The reaction N-Hf(NMe2)3* + N2H4 → N-Hf(NMe2)2(NHNH2)* + HNMe2 (co-reactant's ligand exchange; following N-H* + Hf(NMe2)4 → N-Hf(NMe2)3* + HNMe2; the grafted Hf is bonded to one NH and one NH2 of the surface) on β-Si3N4 (0001) surface with NH2 and NH densities of 6.0 and 6.0 nm⁻², respectively (A = 1.50 nm² per surface cell) was studied in r2SCAN+rVV10, where its ΔE_ZPE of the intrinsic activation barrier (adsorbed state → TS) equals -0.14 eV, its ZPE(TS) − ZPE(separated reactants) equals -0.11 eV, its ZPE contribution to the adsorption energy of the precursor state before reaction equals 0.04 eV and its change in zero-point energy from the separated reactants to the separated products equals 0.02 eV. Within r2SCAN+rVV10, the etch step (*O)3Si(CF3) + HCl(g) → (*O)2SiCl(CF3) + *OH (HCl breaking the Si-O back bond) on α-cristobalite SiO2(101) slab terminated by 4.9 single Si–OH groups per nm² of surface (simulation cell of 1.63 nm²) is found to have a vibrational zero-point correction to ΔE‡ with respect to the pre-reaction adsorption complex of 0.01 eV, a ΔZPE (separated reactants → TS) of 0.06 eV, a zero-point contribution to the adsorption energy of the reactant of 0.06 eV and a zero-point vibrational energy (ZPVE) contribution to the reaction energy from isolated reactants to product of 0.11 eV. The reaction Si-H* + SiH2I2 → Si-SiH2I* + HI (ligand exchange on a hydrogen-ended surface) on Si(100)-(2×1), with one H on each dimer atom (1.18 nm² cell) was studied in r2SCAN+rVV10, where its ΔE_ZPE of the intrinsic activation barrier (adsorbed state → TS) equals -0.06 eV, its ZPE(TS) − ZPE(separated reactants) equals -0.05 eV, its ZPE contribution to the adsorption energy of the precursor state before reaction equals 0.01 eV and its change in zero-point energy from the separated reactants to the separated products equals -0.08 eV. Within r2SCAN+rVV10, the reaction Ge2H5* → GeH* + GeH4(g) (elimination from an adsorbed fragment; the group's GeH3 leaves with one of its own H atoms) at the two atoms of one dimer (Ge-Ge2H5 and Ge-H) on Si(001)-(2×1):H surface, apart from the reacting sites (A = 2.36 nm² per surface cell) (remark: the saddle covers only part of the step) is found to have a zero-point-energy correction to the energy barrier from the initial state of the path of -0.06 eV. The reaction O-H* + ZnEt2 → O-ZnEt* + C2H6 (first ligand exchange) on hydroxylated monoclinic HfO2(001) with 7.6 bridging OH/nm² (A = 1.06 nm² per surface cell) was studied in r2SCAN+rVV10, where its ΔE_ZPE of the intrinsic activation barrier (adsorbed state → TS) equals -0.12 eV, its ZPE(TS) − ZPE(separated reactants) equals -0.09 eV, its ZPE contribution to the adsorption energy of the precursor state before reaction equals 0.03 eV and its change in zero-point energy from the separated reactants to the separated products equals 0.01 eV.